Formula & Case & Functional & Remark & Size of the quadrupole coupling C_Q of ²H (mean over the 6 sites where it's bonded to 3 Zn) [MHz] \\
\hline
amorphous Ga-Zn oxide (Ga:Zn = 1:5) & H on metal at an O vacancy holding one H (charge -1; with two electrons trapped on metals) & LAK on r2SCAN geometries & such values missed their lab check, which had only other elements; a learned potential made the glass; some sites may ionize in a larger cell; some sites aren't minima in HSE06; most sites are probably less stable than at charge +1 & 0.043 \\